DFT results

amorphous Al₂O₃ with no surface termination, one impact of a neutral 15 eV Ar atom, incident along the normal, aimed at a point 0.1 Å from the highest Al atom, on a line that passes 0.10 Å from Al 0.5 Å below the top and 1.69 Å from O at the top, slab at 0 K, at the moment of the greatest force on the projectile
functional: RPBE on r²SCAN geometries
remark: not checked against measurements; one trajectory, not a mean; a learned potential made the glass
relative potential energy (reference: substrate at rest, projectile far from the surface): 9.10 eV

isolated h-BN monolayer, one impact of a neutral 35 eV Ar atom, incident along the normal, aimed at a point 0.1 Å from the middle of the widest gap between the top atoms, on a line that passes 1.35 Å from N at the top and 1.38 Å from B at the top, slab at 0 K, at the moment of the greatest force on the projectile
functional: PBEsol on r²SCAN geometries
remark: not checked against measurements; one trajectory, not a mean
relative potential energy (reference: substrate at rest, projectile far from the surface): 15.12 eV

chlorinated m-HfO₂(1̄11) with 2.3 on-top Cl and 6.9 bridge-site Cl per nm², one impact of a neutral 50 eV Ar atom, perpendicular incidence, impact site 0.1 Å from the centre of the largest hollow among the top atoms, path missing O (0.6 Å below the top) by 0.14 Å and Hf (0.1 Å below the top) by 1.89 Å, slab temperature 0 K, at the time of peak projectile force
functional: RPBE on r²SCAN geometries
remark: not checked against measurements; one trajectory, not a mean
relative potential energy (reference: substrate at rest, projectile far from the surface): 20.80 eV

rearranged form of bare β-Si3N4(0001), one impact of a neutral 15 eV Ar atom, incident along the normal, aimed at a point 0.1 Å from the highest Si atom, on a line that passes 0.10 Å from Si 0.6 Å below the top and 1.66 Å from N at the top, slab at 0 K, at the moment of the greatest force on the projectile
functional: PBEsol on r²SCAN geometries
remark: not checked against measurements; one trajectory, not a mean
relative potential energy (reference: substrate at rest, projectile far from the surface): 8.76 eV